Computed values

Formula, Symmetry, Functional, Remark, Photon energy hν at the 1 per micron onset of direct absorption [eV], Calculated E_onset − Eg [eV], Photon energy hν at the 10 per micron onset of direct absorption [eV], Absorption coefficient at 589 nm from direct transitions [per μm], Theoretical maximum power conversion efficiency of a 0.5 μm thick solar cell from direct absorption [%]
RbBiP2S6, P21, r2SCAN+rVV10 shifted to the HSE06 gap, -, 3.30, 0.12, 3.43, 0.00, 2.2
KNa2GdBr6, R3, r2SCAN+rVV10 shifted to the HSE06 gap, -, 5.61, 0.06, 6.74, 0.00, 0.0
K3Bi2V3O12, C2/c, r2SCAN shifted to the HSE06 gap, -, 4.17, 0.02, 4.28, 0.00, 0.0
BaMnTeO6, P312, r2SCAN+U shifted to the HSE06 gap, -, 4.22, 0.01, 4.39, 0.00, 0.0
Li4Lu2O5, "Cmmm, no. 65", r2SCAN shifted to the HSE06 gap, -, 4.56, 0.14, 5.75, 0.00, 0.0
CsBrF2, "Pnma, no. 62", r2SCAN shifted to the HSE06 gap, -, 5.29, 0.15, 7.19, 0.00, 0.0
FrNd(SO4)2, "P-3, no. 147", r2SCAN shifted to the HSE06 gap, 4f levels left out, 7.15, 0.02, 7.27, 0.00, 0.0
CsRbGa2Br8, R-3, r2SCAN+rVV10 shifted to the HSE06 gap, -, 4.97, 0.04, 5.41, 0.00, 0.0